First-principles data

- gas-phase reaction Hf(CH3O)(MeCp)2(CH3) + SiH3NHSiH3 → Hf(N(SiH3)2)(CH3O)(MeCp)2 + CH4, second reactant: a molecular model of an imide bridge; surface modeled: silicon nitride: ωB97X-D3(BJ) length of the first reactant's hafnium–carbon bond undergoing reaction 2.27 angstrom, Hf-C Mayer BO (reacting bond, reactant 1) 1.07, Hirshfeld stockholder charge of the first reactant's hafnium atom 0.56 e, reacting H-N bond distance in reactant 2 1.01 angstrom, Mayer bond order (MBO) of the reactive H–N bond in the second reactant 0.91